{"compound": "alpha-Al2O3", "space_group": "R-3c, #167", "system": "C at the O position, charge 0, spin 1, about C2 symmetry, nucleus: Al with 5 O at 1.86 to 1.99 Å and 1 C at 1.94 Å, 1.94 Å from the atom with the most spin, mean of 2 alike", "method": "HSE06", "remark": "the isotropic part lacks core polarization", "isotropic component of the aluminum-27 hyperfine interaction [MHz]": 3.11, "axial hyperfine coupling constant b of ²⁷Al with A∥ = a + 2b [MHz]": 3.54}
{"compound": "wurtzite AlN", "space_group": "P63mc", "system": "Cl on N's site, charge -1, spin 1/2, about Cs symmetry, nucleus: Al with 3 N at 1.89 to 1.99 Å and 1 Cl at 2.31 Å, with the most spin", "method": "r²SCAN on HSE06 geometries", "remark": "the isotropic part lacks core polarization", "isotropic component of the aluminum-27 hyperfine interaction [MHz]": 108, "axial hyperfine coupling constant b of ²⁷Al with A∥ = a + 2b [MHz]": 10.6}